* In<sub>3</sub>CuSn (#8): DFT (r2SCAN) (remark: doubtful: it includes the strain energy of another functional's geometry) formation energy 0.10 eV/atom
* MoRu (#187), biaxial ε<sub>∥</sub> = -3.6%, (0001) plane: DFT (PBEsol) lattice constant a 2.641 Å, lattice constant c 4.498 Å, density 12.04 g/cm³, mean distance to the nearest neighbour 2.641 Å, shortest distance from Mo to its first shell of neighbours 2.641 Å, longest distance from Mo to its first shell of neighbours 2.717 Å
* Cd<sub>4</sub>Hg<sub>2</sub>STe<sub>5</sub> (#156): hybrid DFT (HSE06) calculated smallest direct gap 0.261 eV
* TiSeTe (#187), keeping the MoSeTe lattice: r²SCAN+rVV10 density of states within about 0.2 eV of the Fermi level 0.587 states/eV per atom
* Ba<sub>2</sub>ScNbO<sub>6</sub> (#25): MACE-MPA-0 (machine-learned potential) formation energy -3.17 eV/atom
* Al<sub>6</sub>AsSb<sub>5</sub> (#8): MACE-MPA-0 (machine-learned potential) formation energy -0.20 eV/atom
* Ba<sub>4</sub>Ti<sub>2</sub>MnO<sub>10</sub> (#139): PBE+U formation energy -3.14 eV/atom
* KLaNb<sub>2</sub>O<sub>6</sub> (#123): DFT (PBE) volume 13.3 Å³/atom
* AuAlSe<sub>2</sub> (#31), ε_[100] = -1.2%, uniaxial: PET-OMat-S+D3(BJ) (machine-learned potential) volume 23.2 Å³/atom
* BaSrPdO<sub>3</sub> (#44): CHGNet 0.3.0 (machine-learned potential) (remark: without LO-TO splitting) highest zone-center phonon 521 cm-1
* TiOF (titanium(III) oxyfluoride) (#166), biaxial ε<sub>∥</sub> = +1%, (0001) plane: SCAN calculated band gap 0.00 eV
* K<sub>3</sub>V<sub>2</sub>F<sub>9</sub> (#190): DFT (r2SCAN) largest spin moment on one atom 1.870 μB
* Co2CuAl (P-6m2): DFT (PBE) formation energy 0.00 eV/atom
* TiRuIr<sub>2</sub>Si<sub>8</sub> (#10), at 4 gigapascals: SCAN density of states within about 0.4 eV of the Fermi level 0.335 states/eV per atom
* In<sub>2</sub>Ga<sub>4</sub>Sb<sub>3</sub>As<sub>3</sub> (#156): PET-OMat-S (machine-learned potential) volume 28.9 Å³/atom
* Al<sub>2</sub>NP (#156): DFT (PBEsol) density 2.749 g/cm³, mean distance to the nearest neighbour 2.025 Å, lattice constant a 3.458 Å, lattice constant c 5.771 Å, mean distance from the Al site to its first shell of neighbours 2.014 Å
* Sr<sub>2</sub>TiBiSe<sub>6</sub> (#123): SevenNet-l3i5 (machine-learned potential) volume 29.6 Å³/atom
* HfGeN<sub>2</sub> (#123): DFT (PBE) elastic constant C13 106.9 GPa, elastic constant C33 355.8 GPa, elastic constant C44 54.35 GPa, Poisson's ratio (Hill average) 0.311, longitudinal speed of sound in a polycrystal 5.554 km/s, transverse speed of sound in a polycrystal 2.907 km/s
* cubic cadmium fluoride, biaxial ε<sub>∥</sub> = +1%, (111) plane: DFT (PBE) static dielectric constant 9.4 [measured: unstrained CdF2 (fluorite, Fm-3m): static permittivity = 8.33 (298 K)]
* Mo3CrN4 (C2/m), at 10 GPa: DFT (PBEsol) volume 9.1 Å³/atom
* Mn3InC (Pm-3m): revPBE (remark: doubtful) volume 12.5 Å³/atom
* MnAs (manganese arsenide) (#194), wurtzite input cell: DFT (PBEsol) (remark: not the ground state) density 5.740 g/cm³, mean distance to the nearest neighbour 2.435 Å, lattice constant a 4.221 Å, lattice constant c 4.870 Å, shortest distance from Mn to another atom 2.435 Å [measured: density = 6.17 g/cm³ (powder, 293 K), a = 3.71, c = 5.691 Å (NiAs type, 293 K)]
* monoclinic triiron tetraselenide, antiferromagnetic order between adjacent (010) planes: DFT (PBEsol) (remark: doubtful: it includes the strain energy of another functional's geometry) energy relative to the ferromagnetic start 50.41 meV per Fe atom
* HfMoN<sub>2</sub> (#194), at 4 gigapascals: revPBE+SOC density of states within about 0.2 eV of the Fermi level 0.532 states/eV per atom